With DFT-HSE06, we obtain for a defect pair of a nitrogen monovacancy and substitutional carbon on the nitrogen site in gallium nitride a spin magnetic moment in the +2 charge state of 0 μ_B and a spin magnetic moment in the 0 charge state of 0 μ_B.

With r²SCAN+rVV10, we obtain for the (10-1) surface of Zr3Te4 (space group C2/m) (ending in Zr over Te and Te) an electron work function of 3.58 eV.

With DFT-r2SCAN, we obtain for the (001) surface of SrMgSi (space group Pnma) (ending in Sr over Si) a scalar surface stress ½ Tr f (positive if tensile) of 0.7 N/m.

Calculations on Al on Hf's site next to Sr on Hf's site in HfZrO4 (space group Pc) (an ordered alloy) with DFT-HSE06 (remark: shallow levels aren't counted) yield a lowest stable charge state q_min of -3 e.

Calculations on tetragonal SrCu2O2 (space group I41/amd, tetragonal) with r²SCAN with HSE06 band edges yield a p-type Fermi-level pinning energy relative to the valence band maximum of 0.00 eV and an n-type doping limit (E_CBM − E_F) of 1.71 eV.

Calculations on the (001) surface of YHfRu2 (space group P4/mmm) (ending in half a plane of Y over Ru) with DFT-r2SCAN yield a scalar surface stress ½ Tr f (positive if tensile) of 3.6 N/m.

Calculations on a neutral sulfur monovacancy in hexagonal La3AgSnS7 (space group P63, hexagonal) (2b position, (x, y, z) = (1/3, 2/3, 0.25), S-rich chemical potential) with DFT-r2SCAN yield an E_f (unrelaxed) of 2.53 eV and a change in net magnetisation of 0.0 μ_B.

Calculations on the (110) surface of Sr2TmReO6 (space group Fm-3m) (ending in 2 O over Sr2TmReO2) with DFT-r2SCAN yield an electron work function of 3.47 eV.

Calculations on the tetragonal LiPN2 (110) surface (space group I-42d, tetragonal) (terminated by N over LiP, from the bulk band edges) with DFT-HSE06 yield an EA of 2.29 eV.

Calculations on substitutional lithium on the calcium site in Ruddlesden-Popper Ca3Ti2O7 (8b site (0.19, 0.24, 0.08)) with DFT-HSE06 yield a transition level ε(+/-) measured from the VBM of 1.18 eV and a transition level ε(+/-) measured down from the CBM of 2.88 eV.

Calculations on substitutional manganese on the neodymium site in tetragonal NdBi2O4Br (space group P4/mmm, tetragonal) with r²SCAN with HSE06 band edges (remark: further charges may be stable) yield an emission FWHM at 300 K for electron capture in charge state +3 of 0.58 eV.

With DFT-r2SCAN, we obtain for the tetragonal Zn2SnSiAs4 (001) surface (space group I-4, tetragonal) (terminated by a half-occupied layer of As over ZnSn, from the bulk band edges) an EA of 4.15 eV.

With DFT-r2SCAN, we obtain for the (10-10) surface of LaMgAg (space group P-62m) (ending in La over Ag) a scalar surface stress ½ Tr f (positive if tensile) of 0.7 N/m.

Calculations on the (100) surface of TiFe (space group Pm-3m) (ending in Fe over Ti) with DFT-r2SCAN yield an electron work function of 3.83 eV.

With r²SCAN with HSE06 band edges, we obtain for a strontium monovacancy in monoclinic SrZn2(AsO4)2 (space group P21/c, monoclinic) (remark: further charges may be stable) a ZPL position for electron capture by a center of charge -1 of 2.89 eV, a structural relaxation energy after a defect of charge -1 captures an electron of 1.21 eV, a ⟨ħω⟩ (e⁻ capture, initial q = -1) of 63 meV, a lower bound on the HR factor for electron capture at charge -1 of 19.2, a classical CC-diagram barrier to nonradiative electron trapping by a defect of charge -1 of 0.59 eV and a luminescence peak if a centre of charge -1 captures an electron radiatively of 1.68 eV.

With DFT-HSE06, we obtain for the monoclinic Ag2Ga2Te3S (001) surface (space group C2, monoclinic) (terminated by Te over Ga, from the bulk band edges) an EA of 4.22 eV.

With r²SCAN with HSE06 band edges, we obtain for Be on B's site in Na3BP2 (space group P21/c) (remark: further charges may be stable) an unpaired-electron count n_unp at a net charge of 0 of 1 and an unpaired-electron count n_unp at a net charge of -1 of 0.00.

Calculations on the cubic AlTi3N4 (110) surface (space group Pm-3m, cubic) (terminated by a half-occupied layer of Ti2N2 over AlTiN2) with DFT-r2SCAN yield a surface energy of 2.23 J/m2.

With r²SCAN with HSE06 band edges, we obtain for monoclinic GaAl3N4 (space group Pm, monoclinic) a p-type Fermi-level pinning energy relative to the valence band maximum of 0.23 eV and an n-type doping limit (E_CBM − E_F) of -0.07 eV.

Calculations on a neutral O vacancy in HgCd5O6 (space group C2/m) (site 8j at 0.25 0.33 0.75, O-rich) with DFT-r2SCAN yield a formation energy E_f of 2.06 eV.

Calculations on the triclinic Cs4MnAs2S8 (010) surface (space group P-1, triclinic) (terminated by Cs over 2 S) with r²SCAN+rVV10 yield a scalar surface stress ½ Tr f (positive if tensile) of 0.1 N/m.

With r²SCAN with HSE06 band edges, we obtain for N on Se's site in Ba2B4Se13 (space group P21/c) (site 4e at 0.09 0.12 0.49, in the growth that favours it most) a formation energy with the Fermi level at midgap of 2.83 eV.

With DFT-HSE06, we obtain for substitutional silicon on the phosphorus site in hexagonal SrAgP (space group P63/mmc, hexagonal) a transition level ε(0/-) measured from the VBM of 0.00 eV and a transition level ε(0/-) measured down from the CBM of 0.89 eV.

With DFT-HSE06, we obtain for a defect pair of an interstitial fluorine atom and an interstitial fluorine atom in m-zirconia (remark: F_i can rearrange into a lower defect) a binding energy of the complex (> 0 is attractive) for Fermi level in the middle of the gap of -0.09 eV and a binding energy of the complex (> 0 is attractive) for Fermi level at the conduction band minimum of -0.09 eV.

With DD-RSH-CAM, we obtain for an interstitial copper atom in anatase titanium dioxide (space group I41/amd, tetragonal) (remark: further charges may be stable) a ZPL position for electron capture by a center of charge +3 of 3.76 eV, a structural relaxation energy after a defect of charge +3 captures an electron of 1.33 eV, a luminescence peak if a centre of charge +3 captures an electron radiatively of 2.43 eV and an emission FWHM at 300 K for electron capture in charge state +3 of 0.82 eV.

Calculations on monoclinic C3H4CuN3S (space group P21/c, monoclinic) with r²SCAN+rVV10 yield a first-neighbor distance r(C–H) of 1.08 Å, a first-neighbor distance r(C–N) of 1.31 Å, a first-neighbor distance r(C–S) of 1.73 Å and a first-neighbor distance r(Cu–N) of 2.01 Å.

Calculations on a silver monovacancy in hexagonal CaAgP (space group P-62m, hexagonal) (in the growth limit that most favours this defect) with r²SCAN with HSE06 band edges yield a formation energy in the 0 charge state with the Fermi level at the valence band maximum of 0.31 eV and a formation energy in the -1 charge state with the Fermi level at the valence band maximum of 0.34 eV.

With DFT-HSE06, we obtain for substitutional aluminum on the silicon site in hexagonal tungsten disilicide (space group P6222, hexagonal) a transition level ε(0/-) measured from the VBM of 0.00 eV and a transition level ε(0/-) measured down from the CBM of 0.44 eV.

Calculations on a neutral silicon monovacancy in tetragonal Na5Tb4Si4O16F (space group I-4, tetragonal) (Si-rich chemical potentials) with DFT-r2SCAN yield a formation energy E_f of 13.01 eV.

With r²SCAN with HSE06 band edges, we obtain for interstitial H in gamma-BiB3O6 (space group P21/c) a transition level ε(+/-) measured from the VBM of 3.82 eV and a transition level ε(+/-) measured down from the CBM of 1.11 eV.

With DFT-r2SCAN, we obtain for the orthorhombic La4AlSi3 (010) surface (space group Pmm2, orthorhombic) (terminated by La2AlSi over La2Si2) an electron work function of 3.10 eV.

With DD-RSH-CAM, we obtain for a native beryllium interstitial in orthorhombic CdBe2Se3 (space group Fdd2, orthorhombic) a transition level ε(2+/+) measured from the VBM of 2.77 eV, a transition level ε(2+/+) measured down from the CBM of 1.07 eV, a transition level ε(+/0) measured from the VBM of 2.78 eV, a transition level ε(+/0) measured down from the CBM of 1.07 eV, a transition level ε(0/-) measured from the VBM of 2.95 eV and a transition level ε(0/-) measured down from the CBM of 0.89 eV.